TiB2 (titanium diboride) (space group P6/mmm, no. 191), nitrogen trapped by the titanium vacancy, N next to 2 B
functional: r²SCAN
remark: not checked against measurements
binding energy E_b between the vacancy and the N interstitial (zero-point vibrations omitted, positive if binding is favourable): 1.84 eV
binding energy E_b between the vacancy and the N interstitial (zero-point vibrations included, positive if binding is favourable): 1.87 eV